DFT results

Formula & Symmetry & System & Functional & Remark & E$_{surf}$ [J m⁻²] \\
\hline
Pd2SnGe & Pmn21 & (100) surface, 5.3 Å film & LDA & - & 1.33 \\
monoclinic CoNiSi$_2$(100) surface & P2$_1$, #4 & slab thickness = 8.8 Å & PET-OMat-S (machine-learned potential) & - & 1.77 \\
orthorhombic PtAgCu$_2$(110) surface & Pmm2, #25 & slab thickness = 8.8 Å & EAM (force field) & - & 1.59 \\
rock-salt zirconium nitride(001) surface & - & slab thickness = 11.4 Å & PBEsol & - & 1.62 \\
rhombohedral Ga$_3$Al$_2$PAs$_4$(11$\bar{2}$0) surface & R3m, #160 & slab thickness = 4.0 Å & PBE+D3(BJ) & doubtful: it includes the strain energy of another functional's geometry & 0.76 \\
CuPt-ordered In$_{0.5}$Al$_{0.5}$P(11$\bar{2}$0) surface & R3m, #160 & slab thickness = 8.1 Å & PBE & - & 0.66 \\
orthorhombic Y$_2$HfO$_5$(001) surface & Cmcm, #63 & slab thickness = 5.4 Å & PBE & - & 1.30 \\
orthorhombic Y$_2$AlSi$_2$(100) surface & Immm, #71 & slab thickness = 12.2 Å & PBEsol & doubtful: it includes the strain energy of another functional's geometry & 1.64 \\
monoclinic ordered Hf$_{0.8}$Ti$_{0.2}$C(100) surface & C2/m, #12 & slab thickness = 18.6 Å & PBE & doubtful: it includes the strain energy of another functional's geometry & 4.11 \\
beta-Ga2O3 & C2/m & (100) surface, 17.9 Å film & PBEsol+D3(BJ) & doubtful: it includes the strain energy of another functional's geometry & 1.01 \\
GaAlSb2 & R3m & (11-20) surface, 8.6 Å film & LDA & - & 0.67 \\
trigonal Nb$_3$VC$_2$(11$\bar{2}$0) surface & P3m1, #156 & slab thickness = 6.2 Å & PBE & - & 3.01 \\
monoclinic BiSb (bismuth antimonide) & P2$_1$/m, #11 & (010) slab, slab thickness = 11.2 Å & rVV10 & doubtful: it includes the strain energy of another functional's geometry & 0.56 \\
cubic MnZn(110) surface & Pm$\bar{3}$m, #221 & slab thickness = 6.2 Å & PBEsol & - & 1.85 \\
Ca2NH & P-3m1 & (10-10) surface, 6.0 Å film & PET-OMat-S+D3(BJ) (machine-learned potential) & - & 0.67 \\
trigonal InAlNSb(11$\bar{2}$0) surface & P3m1, #156 & slab thickness = 7.8 Å & LDA & doubtful: it includes the strain energy of another functional's geometry & 0.30 \\